Calculated properties

TASK gives an In dangling bond (backed by two P and one O) with Si in place of the In near the interface of Al2O3 on In-terminated InP(001) (depth 0.4 Å in InP from interface 1, upper cation-terminated InP(001)/Al<sub>2</sub>O<sub>3</sub> interface) (remark: one site in one model; shallow levels aren't counted; the defect moves or rebonds away from this site) a stable defect charge at E<sub>F</sub> − E<sub>V</sub> = 0, with E<sub>V</sub> that of InP of 2 e and a stable charge state for the Fermi level at the InP conduction band minimum of 0.00 e.